{"formula": "NiAs-type NbS", "case": "cell and coordinates from the r²SCAN meta-GGA", "xc": "r2SCAN+SOC", "remark": "the lattice has imaginary phonons at 295 K in one or more functionals", "a-axis ρ₀λ figure of merit in the constant-mean-free-path approximation [×10⁻¹⁶ Ω m²]": 7.66, "resistivity–mean free path product for transport along c, constant-λ approximation [×10⁻¹⁶ Ω m²]": 8.68, "ρ_0λ from the directionally averaged conductivity in the constant-mean-free-path approximation [×10⁻¹⁶ Ω m²]": 7.98}
{"formula": "wurtzite ZnO with lanthanum substituted on 12.5% of cation sites and a compensating cation-vacancy concentration of 6.25% of cation sites", "case": "unstressed, disorder represented by a single Zn₃₉La₆O₄₈ quasirandom cell", "xc": "LDA", "remark": "the same calculation in r2SCAN+rVV10 missed its lab check; the cell is held, and may deform if free", "ε∞ (E ⊥ c)": 4.64, "high-frequency relative permittivity ε_∞ along c": 4.73}
{"formula": "V_O with 2 added H near the a-Al₂O₃/a-InGaZnO₄ interface", "case": "within non-crystalline Al₂O₃, 0.4 Å from interface no. 2", "xc": "HSE", "remark": "one site in one model", "total spin magnetization in charge state +1 [μB]": 1, "Hirshfeld spin on the main spin-bearing atom, In, q = +1 [μB]": 0.38}
{"formula": "A-type La₂O₃", "case": "interstitial K (Kᵢ), best-case growth conditions for incorporation, μ_K = 0 eV with the elemental standard state as zero", "xc": "r2SCAN with HSE06 band edges", "remark": "a lower state may be missing; the defect may not keep this charge in a larger cell; not checked against measurements", "E_f(q = -1, E_F = E_VBM) [eV]": 10.03}
{"formula": "an isolated pair of neutral Ba and Ir atoms", "case": "lowest electronic state found, head-on collision, by centre-of-mass energy", "xc": "scalar-relativistic MP2", "remark": "not checked against measurements; lacks spin-orbit coupling, which matters here", "minimum interatomic separation R_min in a collision at 30 eV [Å]": 1.487, "minimum interatomic separation R_min in a collision at 100 eV [Å]": 1.253}
{"formula": "the aqueous cleavage of the Si-N bond of Si(NH2)3-N(CH3)SiH3 (a cluster model of SiCN) by HF2⁻", "case": "3 further explicit waters, etchant at 1 mol/L, associative path", "xc": "LC-ωPBE-D3(BJ)/SMD//B3LYP-D4", "remark": "this method missed its lab check", "ΔG_PC relative to isolated reactants (T = 25 °C) [kJ/mol]": -15.8}
{"formula": "low-density amorphous InGaZnO₄ (5.24 g/cm³)", "case": "O atom (bonded to 2 In and 1 Ga at 1.97 to 2.08 Å), pristine, quenched model 6", "xc": "LAK on r2SCAN geometries", "remark": "such values missed their lab check; a learned potential made the glass", "NQCC C_Q for ¹⁷O [MHz]": 4.35}
{"formula": "adsorbate-free Co(0001)", "case": "C atom (bonded to 3 H and Si; one of 2 alike) of intact adsorbed SiMe2(NMe2)2, θ = 1.19 nm⁻²", "xc": "r2SCAN on r2SCAN+rVV10 geometries", "remark": "the hole is probably overscreened in this small cell", "QTAIM charge of C in the presence of the core hole, including the hole's charge [e]": -1.45, "gain in QTAIM electron population of the adsorbate due to the core hole (exaggerates the charge transfer)": 0.46}